Calculated properties

Task: estimate the r2SCAN+rVV10 result for the reaction Sn-O + HF → Sn-F + H-O of one molecule with one Sn-O bond in amorphous SnO2 network (reaction product at one 1.93 Å bond chosen for a low-energy saddle point, where the attacked Sn had 5 O neighbours and the leaving O had 2 Sn, its other bond lying at 141° to this one) (remark: a learned potential made the glass; other bonds change too; the molecule falls apart with no barrier; the attacked bond doesn't fully break).
Answer: QTAIM charge of the attacked Sn center 2.60 e, Bader effective charge of the departing O atom -1.32 e, q_Bader(F of the molecule) -0.78 e and Bader charge of the transferred hydrogen 0.67 e